Simulation summary

| Formula | Symmetry | Case | Theory | Remark | Result | expt. |
|---|---|---|---|---|---|---|
| FeSi-type ruthenium monosilicide | P2_13 | neutral V(Ru), 32-atom supercell, Si-rich conditions | DFT-r2SCAN | doubtful: it includes the strain energy of another functional's geometry | formation enthalpy 0.13 eV | - |
| CSi3 | R3m | neutral V(Si) (next to 4 Si), 28-atom supercell, Si-rich conditions | DFT-PBEsol | doubtful | formation enthalpy -1.37 eV | - |
| gadolinium lutetium oxide (GdLuO3) | Pnma | - | DFT-PBE | - | maximum site-projected spin moment 6.783 μB | - |
| pyrite-type gold diantimonide | - | Bi(Sb), 6.25% Bi substitution | DFT-r2SCAN | - | near-Fermi-level density of states (DOS, window half-width ≈ 0.4 eV) 0.406 states/eV per atom | - |
| cubic diamond (carbon) | - | (110) face, slab thickness 7.5 Å, H-passivated | HSE06@PBE | - | computed bandgap energy 2.94 eV | bulk C (diamond, Fd-3m): band gap = 5.6 eV (300 K) |
| C11b tungsten disilicide | - | - | LDA (VWN) | - | near-Fermi-level density of states (DOS, window half-width ≈ 0.4 eV) 0.142 states/eV per atom | - |
| CoSbS (cobalt antimony sulfide) | P2_13 | - | DFT-PBE | - | computed minimum direct band gap 0.720 eV | CoSbS (Pbca): band gap = 0.69 eV (undoped, from high-temperature resistivity, Arrhenius fit of resistivity) |
| KCaCO3F (11-20) | P-6m2 | thickness t = 5.2 Å | DFT-PBE | - | electron affinity χ 1.72 eV | - |
| ordered Ga0.4Sc0.6N | C2/m | - | DFT-PBEsol | - | volume per atom 10.6 Å³ per atom | - |
| ZrTiS2Se2 | P3m1 | As(S) (next to 3 Ti), 1/8 substitution | r²SCAN+D3(BJ) | - | a 3.623 Å; unit-cell parameter c 11.72 Å; average bond length at the dopant site (3 nearest neighbors) 2.539 Å; relative change in mean atomic volume -0.620 % | - |
| indium aluminum gallium selenide (In3AlGa2Se6) | Cm | - | PBE+D3(BJ) | - | electron band mass 0.20 m_0 | - |
| α-magnesium chloride | - | neutral V(Mg), +2% biaxial (0001) strain, 36-atom supercell, Cl-rich conditions | DFT (LDA) | doubtful: it includes the strain energy of another functional's geometry | formation enthalpy 1.69 eV | - |
| ordered Ga0.2Al0.8P | Cm | Cd(Al) (site 1 of 4), 1/12 substitution | DFT-PBEsol | doubtful: it includes the strain energy of another functional's geometry | energy of substitution 2.00 eV | - |
| copper thallium selenide (CuTlSe2) | I-42d | (110) face, thickness t = 8.3 Å | DFT-r2SCAN | - | electron affinity χ 4.77 eV | - |
| Cd12S10TeSe | P1 | - | DFT (LDA) | - | orientationally averaged effective hole mass (harmonic average) 0.256 m_0 | - |
| intermetallic Ru3Ga (0001) | P6_3/mmc | thickness t = 4.3 Å | DFT-PBE | doubtful: it includes the strain energy of another functional's geometry | surface formation energy 1.54 J m⁻² | - |
| In2Ga2SbP3 | Cmm2 | - | PBE+D3 | - | highest zone-center phonon frequency of the computed cell 319.8 cm⁻¹ | - |
| 3R-tantalum carbosulfide | - | - | DFT (LDA) | - | near-Fermi-level density of states (DOS, window half-width ≈ 0.4 eV) 0.257 states/eV per atom | - |
| Fe2PdCo3Ni3 | P31m | - | DFT-PBE | - | near-Fermi-level density of states (DOS, window half-width ≈ 0.4 eV) 1.123 states/eV per atom; spin polarisation near the Fermi level -61.99 %; maximum site-projected spin moment 2.609 μB | - |
| Ga2Al2PAs3 | R3m | - | DFT (LDA) | - | volume per atom 21.5 Å³ per atom | - |
| AlGa3BAs5 | R3m | - | DFT-PBE | - | ρ 4.675 g/cc; avg. NN distance r_NN 2.379 Å; average distance d_avg from Ga to the 4 nearest atoms 2.466 Å; average distance d_avg from Al to the 4 nearest atoms 2.459 Å | - |
| α-cristobalite GeO2 | P41212 | (001) surface, 9.1 Å film | DFT (LDA) | - | electron affinity χ 5.73 eV | - |
| PtNiGeSi | P2_1/m | neutral Ge(Pt), 32-atom host supercell | DFT-PBE | - | near-Fermi-level density of states (DOS, window half-width ≈ 0.4 eV) 0.384 states/eV per atom | - |
| Al3In | I4/mmm | (100) surface, 6.3 Å film | DFT-PBE | - | near-Fermi-level density of states (DOS, window half-width ≈ 0.2 eV) 0.463 states/eV per atom | - |
| niobium tungsten titanium oxide (NbWTi2O8) | Cm | - | DFT-r2SCAN | - | near-Fermi-level density of states (DOS, window half-width ≈ 0.4 eV) 0.149 states/eV per atom | - |
| PtCu5 | C2/m | - | AM05 | doubtful: it includes the strain energy of another functional's geometry | formation energy per atom -0.05 eV per atom | - |
| B2CTe | - | sheet | DFT-r2SCAN | doubtful | E_vac − E_F 2.92 eV | - |
| strontium palladium germanide (SrPd2Ge2) | I4/mmm | Ga(Ge), 1/10 substitution | DFT-PBEsol | - | energy of substitution 0.01 eV | - |
| intermetallic Hf2RuNi (110) | Fm-3m | thickness t = 4.5 Å | DFT-PBE | - | surface formation energy 1.66 J m⁻² | - |
| Ga4P2AsSb | P3m1 | - | DFT (LDA) | doubtful: it includes the strain energy of another functional's geometry | formation energy per atom -0.23 eV per atom | - |
| BeCd2SSe2 (010) | Imm2 | thickness t = 6.1 Å | HSE06@PBE | - | VBM depth below vacuum 5.74 eV | - |
| Al2BP3 | I-4m2 | neutral P(i), 30-atom host supercell | DFT-PBE | - | net spin magnetic moment per cell 1 μB; maximum site-projected spin moment 0.599 μB | - |